| crystal | space group | method | formation energy from the elements [eV per atom] |
|---|---|---|---|
| CuCdPdO4 | #74 | r²SCAN | -0.81 |
| Li2UTi2Se6 | C2/m | r²SCAN | -1.43 |
| RbPbCuS2 | P2/c | r²SCAN+rVV10 | -0.73 |
| CsTmZnSe3 | Cmcm | r²SCAN+rVV10 | -1.66 |